Simulation summary

Calculations on amorphous Si55Al45 oxynitride with 31% N with r2SCAN+rVV10 (remark: a learned potential made the glass) yield a dens. of 2.918 g/cc, a modulus of elasticity of 158 GPa, an average cation coordination number of 4.22, a mean bond length of 1.754 Å and an energy of formation of -2.40 eV atom⁻¹.

Calculations on a-Ge–Sb–Te (24 at.% Ge, 25 at.% Sb and 51 at.% Te) with r2SCAN+rVV10 (remark: a learned potential made the glass) yield a dens. of 5.718 g/cc, a modulus of elasticity of 24.6 GPa, a mean coordination number of 2.81, a mean bond length of 2.801 Å and an energy of formation of 0.0450 eV atom⁻¹.

Calculations on amorphous Si54La21P14Ca11 oxide with r2SCAN+rVV10 (remark: a learned potential made the glass) yield a dens. of 3.443 g/cc, a modulus of elasticity of 71.3 GPa, an average cation coordination number of 4.95, a mean bond length of 1.998 Å and an energy of formation of -3.13 eV atom⁻¹.

With r²SCAN, we obtain for amorphous Al52Hf27Sc16Si5 oxide (remark: a learned potential made the glass) a DC dielectric constant of 13.0.